Calculated properties

At the LC-ωPBE-D3(BJ)/SMD//B3LYP-D4 level, the aqueous cleavage of the Si-H bond of Si(OSiH3)(SiH3)2-H (a cluster model of silicon's native oxide) by water (helped by H3PO4) (3 further explicit waters, etchant at 1 mol/L, associative path) (remark: this method missed its lab check; the change with temperature is unreliable) shows a log10 k (Eyring, per bond, k in s⁻¹, 80 °C, 1 M etchant) of -3.3 and a log10 k (Eyring, per bond, k in s⁻¹, 160 °C, 1 M etchant) of -2.3.
At the RPBE//r²SCAN+rVV10 level, the etch reaction InF3(s) + CF3COOH(g) → InF2(CF3COO)(g) + HF(g) of InF₃ bulk phase (R-3c) (remark: only r2SCAN+rVV10 has a lab check's verdict) shows a total reaction energy per atom removed of 1.60 eV.
At the r2SCAN level, oxygen trapped by the vanadium vacancy in vanadium aluminum carbide (P6₃/mmc, hexagonal) (O adjacent to 3 Al and 1 V, including the cost of creating the V vacancy, relative to gas-phase O₂ and pure vanadium) (remark: not checked against measurements) shows an E_sol (no ZPE) of 0.03 eV and a solution energy E_sol including zero-point energy of 0.07 eV.
According to rev-vdW-DF2, the band of the C-H stretch of CH2 bonded to C and two Ru (the lower in wavenumber of 2 such; one mode per cell) at the reacting site after the step ZnEt2 → ZnEt* + Et* on (2×2)-O/Ru(0001), 0.25 ML in hcp hollow sites (slab model with a cell area of 1.0 nm²) (remark: such values missed their lab check in r2SCAN+rVV10; the product may have lower forms) has a band position (harmonic approximation) of 2692 1/cm.
At the r²SCAN on PBEsol geometries level, a random distribution of S on the Si sublattice of nickel monosilicide (Pnma, orthorhombic) (c = 6.2/100 per lattice site, or 12% relative to Si sites only) shows a density of states at the Fermi level of 0.33 states/(eV atom).
According to r2SCAN, an O atom (bonded to 2 Ga and 1 Zn; 3.94 Å from the defect) at interstitial H (charge +1; as a hydroxyl; nearest metals Ga at 2.4 Å, Ga at 2.5 Å, Zn at 2.6 Å, Zn at 2.7 Å and Ga at 2.9 Å) in amorphous indium gallium zinc oxide with an atomic ratio of In:Ga:Zn = 1:3:6 (remark: not checked against measurements; a learned potential made the glass; without the cell's charged background, about 0.2 eV higher per unit of positive charge; with the core hole its sign may differ) has a ΔEB(O 1s, initial state) with respect to the pristine-film O average of 0.24 eV and an initial-state chemical shift of the O 1s XPS binding energy from the same atom's defect-free value of 0.39 eV.
At the rev-vdW-DF2//r²SCAN+rVV10 level, the reaction O-H* + MoO2Cl2 → O-MoO2Cl* + HCl (first ligand exchange) on hydroxylated monoclinic HfO2(-111), with 2.3 terminal OH, 2.3 bridging OH and 2.3 H2O per nm² (1.31 nm² cell) (remark: not checked against measurements; includes a rearrangement of the surface; other bonds change too) shows an initial-state adsorption energy ΔE_ads (negative if energetically favourable) of -1.87 eV.
At the r²SCAN on r²SCAN+rVV10 geometries level, the adsorbed product of the step AlCl3 → AlCl2* + Cl* on clean (110) surface of tungsten (adsorbed at a surface density of 0.88 × 10¹⁴ per cm²) (remark: the product may have lower forms) shows a work function Φ of the adsorbate/substrate system of 5.28 eV.